r2SCAN predicts that a neutral Ca vacancy in CaPd2P2 [I4/mmm] (25-atom cell) has a density of states within about 0.4 eV of the Fermi level of 0.409 states/eV per atom.

PBEsol gives neutral Vac_Ti in rhombohedral titanium(IV) carbide [R-3m] (C-rich chemical potentials, 32 atoms per supercell, biaxial ε∥ = +3% in (111)) a formation energy of 7.20 eV.

LDA predicts that a (0 1 0)-oriented surface of monoclinic Ge4Si3C [Cm] (film 5.6 angstroms in thickness) (remark: doubtful: the cells may differ in a second way, such as a distortion that only some of them made, so their differences needn't come from the stated change) has a calculated band gap of 0.00 eV.

PBEsol predicts that a (0 1 0)-oriented surface of MoPt2-type VPt2 (film 7.6 angstroms in thickness) has a work function of 4.87 eV.

PBE gives Zn2CdHgSe4 [P-42m] a volume of 26.8 Å³/atom.

LAK gives a (11-20)-oriented surface of trigonal ordered AlAs0.5P0.5 [P3m1] (film 5.9 angstroms in thickness) (remark: doubtful: it includes the strain energy of another functional's geometry) a surface energy of 0.94 J/m2.

r2SCAN gives ScNbO4 [I41/a] a volume of 11.0 Å³/atom.

r2SCAN+SOC gives a (0 1 0)-oriented surface of orthorhombic TaTiSi2 [Pmc21] (film 5.0 angstroms in thickness) (remark: doubtful: it includes the strain energy of another functional's geometry) a surface energy of 2.63 J/m2.

PBE predicts that trigonal Nb2CN [P3m1] has a lattice constant a of 3.296 Å, a lattice constant c of 5.823 Å, a density of 6.422 g/cm³, a mean distance to the nearest neighbour of 2.031 Å and a shortest distance between two atoms of 2.031 Å.

WC gives neutral Vac_Te in orthorhombic KNaTe [Pnma] (24-atom cell, μi = μi(pure element)) a formation energy of 3.93 eV.

LDA gives a (0 1 0)-oriented surface of orthorhombic LuScAlN3 [Imm2] (film 6.8 angstroms in thickness) a calculated smallest direct gap of 0.475 eV.

r2SCAN predicts that a (0 0 1)-oriented surface of orthorhombic BaFe2Se3 [Pnma] (film 8.9 angstroms in thickness) (remark: not the ground state; doubtful) has a work function of 4.06 eV.

PBEsol gives GeSi3 [R3m] a lattice constant a of 3.888 Å and a lattice constant c of 76.14 Å.

r2SCAN gives In_Hg (site 2 of 2) in trigonal Cd3Hg2ZnTe6 [P3m1] (25% In substitution) (remark: doubtful) a net spin moment of the cell of 0.200 μB and a largest spin moment on one atom of 0.052 μB.

MACE-MPA-0 (machine-learned potential) predicts that a (0 1 0)-oriented surface of monoclinic ordered Al0.75In0.25N [Cm] (film 4.8 angstroms in thickness) has a surface energy of 1.81 J/m2.

r2SCAN predicts that Pb_Bi (site 2 of 2) in rhombohedral NiBi2TiS6 [R3] (substituted fraction x = 1/8) (remark: not the ground state; doubtful: the moment doesn't fit the electron count, so bands are partly filled on this k-mesh) has a net spin moment of the cell of 7.877 μB and a largest spin moment on one atom of 1.333 μB.